DFT results

| compound | symmetry | case | method | result |
|---|---|---|---|---|
| S7 Se1 Sn2 Ti2 | P3m1 | - | DFT-LDA | calculated electronic gap between occupied and empty levels 0.000 eV |
| calcite-type GaBO3 | - | point defect Cd_B, 1/8 substitution | PBEsol+U | net spin magnetization integrated over the cell 1 μ_B; largest on-site spin moment 0.181 μ_B |